DFT-HSE06 predicts that BeCdHgS$_3$ (beryllium cadmium mercury sulfide) (P3m1) has a calculated band gap of 1.87 eV.
evGW@r²SCAN predicts that SnZnSe$_2$ (tin zinc selenide) (P3m1) (under 2 GPa pressure) has a calculated band gap of 0.73 eV.